Crystal; Space group; Case; Method; Result
Mg2TlInH6; P4/mmm, No. 123; +1.2% (100) biaxial strain; DFT (PBE); volume 13 Å³ per atom
SrZnSi2O6; C2/c, No. 15; constrained to the CaZnSi2O6 lattice; DFT (PBEsol); "mean distance to the nearest neighbour 1.741 Å; mean distance from the Sr site to its 8 nearest neighbours 2.547 Å"